[r2SCAN+rVV10] CoH6C4O6 (space group #14): bulk modulus = 15 GPa